Crystal & Space group & Case & Method & Computed VBM–CBM gap [eV] \\
\hline
TaS2 & R-3m & ε_[0001] = -1%, uniaxial & MS-PBEl & 0.00 \\
C16Co3CrNO14 & P2_1/m & - & DFT-HSE06 & 2.83 \\
Bi2InO4F & C2/m & +0.8% biaxial strain in the (001) plane & PBEsol+D3(BJ) & 2.06 \\
Ba2CaCu2Tl2O8 & I4/mmm & +2.4% uniaxial strain along [100] & DFT-PBEsol & 0.00 \\